Computed values

Within LDA, a 2D form of SnSSe (on the lattice of WSSe) (remark: doubtful) is found to have a WF of 5.55 eV.
rhombohedral BaCaPt3O8 [R3m] was studied in LDA, where its hole effective mass (harmonic mean over directions) equals 2.622 m_e.
Ga3AlAs4 [Pmm2] (+2% biaxial strain in the (100) plane) was studied in PBE, where its average volume per atom equals 24.6 Å³ per atom.
SnSiO4 [P-421m] was studied in r2SCAN, where its theoretical smallest direct gap equals 2.397 eV.
Within r2SCAN, ScGaGeSiO7 [P1] (-3% biaxial strain in the (001) plane) is found to have a theoretical band gap of 4.76 eV.
Ge7Si [P3m1] (+1% biaxial strain in the (0001) plane, other dimensions held) was studied in GFN1-xTB (tight binding), where its total energy per atom referenced to zero strain equals 2.433 meV/atom and its mean biaxial stress (tension positive) equals 1.572 GPa.
zinc-blende SiGe [F-43m] was studied in PBE0, where its theoretical band gap equals 1.75 eV. Experiment gives Si0.5Ge0.5 (alloy, amorphous) an optical gap of 1.43 eV (film, hydrogenated a-Si,Ge:H, about 50 at.% Ge, magnetron sputtered, Tauc plot).
Within PET-OMat-S+D3(BJ) (machine-learned potential), rhombohedral ordered Mg0.5Zn0.5Se [R-3m] is found to have a lowest zone-center optical phonon frequency (negative if imaginary) of 62.79 cm^-1.